Within CCSD(T)//PBE0-D3(BJ), the gas-phase reaction WBr4 + H2 → WHBr3 + HBr (remark: not checked against measurements) is found to have a ΔH(298 K) of reaction of 106.8 kJ/mol.